formula	space group	system	functional	result
Ir$_{2}$Y$_{2}$Mg	Immm	1.5 GPa	PBEsol	density of states within about 0.2 eV of the Fermi level 0.480 states/eV per atom
CaLa2Zn	P4mm	-	LDA	density of states within about 0.2 eV of the Fermi level 1.221 states/eV per atom; mean Fermi velocity 2.680 10⁵ m/s